{"compound": "cadmium zinc selenide Cd3ZnSe4", "space_group": "I-42m, tetragonal", "method": "Stillinger-Weber (force field)", "mean atomic volume [Å^3/atom]": 26.4}
{"compound": "Ag4Co", "space_group": "I4/m", "method": "BEEF-vdW", "mean atomic volume [Å^3/atom]": 17.3}